Computed values

- δ-elemental chromium, lead on a lattice site (Pb_Cr) (14-fold site), sublattice concentration 1/32: PET-OMat-S (machine-learned potential) energy of substitution 3.81 eV
- Ti3MnRh2 [#123], molybdenum substituting for titanium (Mo_Ti) (14-fold site), sublattice concentration 1/12: r2SCAN energy of substitution 1.68 eV